{"compound": "Ta2NbSi6", "space_group": "C222", "method": "DFT (PBEsol)", "formation energy [eV per atom]": -0.61}
{"compound": "orthorhombic As1 Ge1 Se1", "space_group": "Pnna", "method": "PET-OMAD-S+D3(BJ) (machine-learned potential)", "formation energy [eV per atom]": -0.11}
{"compound": "monoclinic Ga5 In1 Te6", "space_group": "Cm", "method": "PBEsol+D3(BJ)", "remark": "doubtful: it includes the strain energy of another functional's geometry", "formation energy [eV per atom]": -0.22}
{"compound": "tetragonal B1 Ni2", "space_group": "I4/mcm", "method": "DFT (PBE)", "remark": "doubtful: it includes the strain energy of another functional's geometry", "formation energy [eV per atom]": -0.28, "observed": "formation enthalpy = -63.8 kJ/mol (tetragonal, 298 K)"}
{"compound": "monoclinic Cd4 Hg1 Mg1 S2 Se4", "space_group": "Cm", "method": "SevenNet-0 (machine-learned potential)", "formation energy [eV per atom]": -0.65}
{"compound": "monoclinic O3 Sb2", "space_group": "P21/c", "method": "PBE+D3", "remark": "doubtful: it includes the strain energy of another functional's geometry", "formation energy [eV per atom]": -1.36, "observed": "Sb4O6 (cubic, Fd-3m): formation enthalpy = -1440.6 kJ/mol, or -1.4931 eV/atom (298 K)"}
{"compound": "rhombohedral K1 Pt2 Se3", "space_group": "R-3m", "method": "DFT (PBEsol)", "formation energy [eV per atom]": -0.62}
{"compound": "Pt3CuAl4", "space_group": "R3", "method": "DFT (PBE)", "formation energy [eV per atom]": -0.85}
{"compound": "hexagonal ordered In0.5Ga0.5Te", "space_group": "P-6m2", "method": "PET-OMat-S+D3(BJ) (machine-learned potential)", "formation energy [eV per atom]": -0.29}
{"compound": "monoclinic ordered GaTe0.25Se0.75", "space_group": "Cm", "method": "r2SCAN+D3(BJ)", "formation energy [eV per atom]": -0.60}
{"compound": "Ga2AlAs2Sb", "space_group": "P3m1", "method": "DFT (PBE)", "formation energy [eV per atom]": -0.29}
{"compound": "tetragonal Ge1 Ni1 Pd1", "space_group": "P4/nmm", "method": "SevenNet-l3i5 (machine-learned potential)", "formation energy [eV per atom]": -0.47}
{"compound": "orthorhombic ordered Si0.5Ge0.5", "space_group": "Pmma", "method": "DFT (r2SCAN)", "remark": "doubtful: it includes the strain energy of another functional's geometry", "formation energy [eV per atom]": 0.02}
{"compound": "rhombohedral Br6 Sn1 Zn1", "space_group": "R3", "system": "two-dimensional crystal, 1 layer thick", "method": "PBE+D3", "formation energy [eV per atom]": -0.86}
{"compound": "orthorhombic Hf2 Ti1 Y2 Zr3", "space_group": "Fmm2", "method": "PET-OMat-S (machine-learned potential)", "formation energy [eV per atom]": 0.12}
{"compound": "hexagonal C1 Hf3 N2", "space_group": "P6322", "method": "PET-OMAD-S (machine-learned potential)", "formation energy [eV per atom]": -1.56}